First-principles data

DFT-PBE gives Na2Nb3B12 [R-3m] a formation enthalpy of -0.33 eV atom⁻¹.